Calculations on oxygen vacancy near the HfO₂/Ge(001) interface (0.2 Å into the amorphous HfO2 from interface 2, the lower (001) face of Ge against HfO2, at a site bonded to 2 Ge + 1 Hf) with r²SCAN (remark: one site in one model; one charge is only metastable; the same calculation in HSE06 missed its lab check) yield a transition level above valence band of Ge (-1/-2) of 0.64 eV.

With HSE, we obtain for a V_O–N complex near the Ge(001)/GeO₂ interface (distance from interface 1 into the amorphous GeO₂: 0.4 Å) (remark: one site in one model; this method missed its lab check) a transition level above valence band of Ge (+1/-1) of 0.05 eV.